Computed values

Calculations on the reaction AlHBr2* → AlHBr* + Br* on Al-terminated γ-TiAl(110) with harmonic transition-state theory on RPBE//rev-vdW-DF2 yield a decadic logarithm of the forward rate coefficient in s⁻¹ at 200 °C of 9.2, a decadic logarithm of the forward rate coefficient in s⁻¹ at 300 °C of 9.8, a decadic logarithm of the forward rate coefficient in s⁻¹ at 400 °C of 10.2, a log10 of the site-normalized backward rate constant in s⁻¹ at unit coverages, 300 °C of 11.4 and a common logarithm of the reaction probability per molecule striking the surface from the gas at 300 °C of 0.0. Calculations on an isolated pair of neutral Mg and Al atoms (lowest electronic state found, spin-unrestricted) with scalar-relativistic r2SCAN yield a spin-squared expectation value ⟨S²⟩ at 0.35 Å of 0.76, a spin-squared expectation value ⟨S²⟩ at 0.4 Å of 0.76, a spin-squared expectation value ⟨S²⟩ at 0.45 Å of 0.76, a spin-squared expectation value ⟨S²⟩ at 0.5 Å of 0.76, a spin-squared expectation value ⟨S²⟩ at 0.6 Å of 0.77 and a spin-squared expectation value ⟨S²⟩ at 0.7 Å of 3.75.